Simulation summary

Si-terminated IrSi(011) with subsurface interstitial Cl (a, b, c labelled so that b < a < c, 1.3 Cl atoms per square nanometre, most stable site 2.15 to 4.3 Å beneath the surface) was studied in rev-vdW-DF2 (remark: a whole plane shifted sideways, so it may depend on the slab's size; metastable, as a structure with a displaced host atom lies lower), where its vibrational frequency of Cl in the fixed host (lowest of three modes) equals 257 cm⁻¹, its vibrational frequency of Cl in the fixed host (middle of three modes) equals 278 cm⁻¹ and its vibrational frequency of Cl in the fixed host (highest of three modes) equals 375 cm⁻¹.